Simulation summary

HISS predicts that a Bi–As defect pair (Bi(Ge)–As(Ge)) in diamond-cubic germanium (N↑ − N↓ equivalent to 1 μB at q = +1 and 0 μB at q = 0) (remark: one charge is never the lowest (negative U); it has rearranged away from the named sites; from an extrapolated curve; such values missed their lab check) has an E_rel (q = 0, from the q = +1 geometry) of 0.58 eV. ωB97X-D3(BJ) gives gaseous Ga(CH3C(O)O)F2 a dipole moment μ of 4.73 D. LAK ΔSCF on r2SCAN geometries predicts that an In atom (with a share of the trapped electrons; neighbours O at 2.10, 2.10, 2.44 and 2.47 Å; nearest metal Ga at 2.66 Å; 1.86 Å from the defect) at an O vacancy (charge 0; the missing O was bonded to 1 In and 2 Ga; nearest metals Ga at 1.6 Å, In at 1.9 Å, Ga at 2.4 Å, Zn at 2.8 Å and In at 3.6 Å) in In-Ga-Zn oxide (amorphous, 1:2:1 metal atomic ratio) (remark: not checked against measurements; a learned potential made the glass) has an In 3d XPS binding energy shift vs. the mean over In atoms in the defect-free film of -0.13 eV. r2SCAN meta-GGA gives a Sr–Nb defect pair (Sr(Hf)–Nb(Hf)) in monoclinic hafnium oxide (lowest-energy configuration for each charge state) (remark: the pair may not be bound; the supercell may bias an open shell's anisotropy; not checked against measurements) a dE_f/dε_∥ ((001) biaxial strain, tension positive, charge state -3, EF = E_VBM) of -368 meV/% and a slope of defect formation energy vs. tensile strain, uniaxial stress along [100], charge -3, Fermi level at the valence band edge of -218 meV/%.